{"compound": "MnCN2", "space_group": "Pnnm, No. 58", "method": "PBE, unrelaxed", "mean altermagnetic splitting ⟨ΔE⟩ (GGA-PBE) [eV]": 0.065, "max. AM spin splitting (DFT-PBE) [eV]": 0.28, "max. site magmom (PBE) [μB]": 4.09}
{"compound": "alpha-MnO2", "method": "PBE, unrelaxed", "mean altermagnetic splitting ⟨ΔE⟩ (GGA-PBE) [eV]": 0.072, "max. AM spin splitting (DFT-PBE) [eV]": 0.59, "max. site magmom (PBE) [μB]": 2.31}
{"compound": "KOsO2F2", "space_group": "C2221", "method": "PBE, unrelaxed", "mean altermagnetic splitting ⟨ΔE⟩ (GGA-PBE) [eV]": 0.000, "max. AM spin splitting (DFT-PBE) [eV]": 0.00, "current spin polarization P along the most favorable direction (DFT-PBE) [%]": 0.0, "max. site magmom (PBE) [μB]": 0.00}
{"compound": "RbCrICl2", "space_group": "P4_2/mcm, No. 132", "method": "PBE, unrelaxed", "mean altermagnetic splitting ⟨ΔE⟩ (GGA-PBE) [eV]": 0.047, "max. AM spin splitting (DFT-PBE) [eV]": 0.50, "max. site magmom (PBE) [μB]": 3.48}
{"compound": "Mn3Se2S", "space_group": "Cmcm, No. 63", "method": "PBE, unrelaxed", "mean altermagnetic splitting ⟨ΔE⟩ (GGA-PBE) [eV]": 0.216, "max. AM spin splitting (DFT-PBE) [eV]": 0.85, "max. site magmom (PBE) [μB]": 4.04}
{"compound": "Mn2CrCl6", "space_group": "Pnnm, No. 58", "method": "PBE, unrelaxed", "mean altermagnetic splitting ⟨ΔE⟩ (GGA-PBE) [eV]": 0.055, "max. AM spin splitting (DFT-PBE) [eV]": 0.28, "max. site magmom (PBE) [μB]": 4.27}
{"compound": "FeN", "space_group": "P42/mmc", "method": "PBE, unrelaxed", "mean altermagnetic splitting ⟨ΔE⟩ (GGA-PBE) [eV]": 0.398, "max. AM spin splitting (DFT-PBE) [eV]": 1.17, "current spin polarization P along the most favorable direction (DFT-PBE) [%]": 21, "max. site magmom (PBE) [μB]": 2.27}
{"compound": "BaAuRuO5", "space_group": "Cmcm", "method": "PBE, unrelaxed", "mean altermagnetic splitting ⟨ΔE⟩ (GGA-PBE) [eV]": 0.010, "max. AM spin splitting (DFT-PBE) [eV]": 0.05, "max. site magmom (PBE) [μB]": 1.11}